Computed values

* Sr3V2O8 [C2, no. 5]: SOGGA11 (remark: doubtful) conduction-band effective mass 2.52 m_e
* SrCu2Se2 [C2/c]: HSE06 conduction-band effective mass 0.39 m_e